First-principles data

dhcp Co (space group P63/mmc)
functional: EAM (force field)
lowest zone-center optical phonon frequency (negative if imaginary): 91.33 cm^-1